Calculated properties

Si dangling bond with three Si back-bonds near the SiO2/Si0.75Ge0.25(001) interface, the Si0.75Ge0.25 strained to Si, 0.8 Å into the Si0.75Ge0.25 from interface 2, total charge +1, reaction: Si-H → H in one of that atom's back bonds; HISS (remark: one path at one site in one model; the products have a lower arrangement; the same calculation in HSE06 missed its lab check); final-state energy relative to the neutral passivated site and a hole at the Si0.75Ge0.25 valence-band maximum: 1.56 eV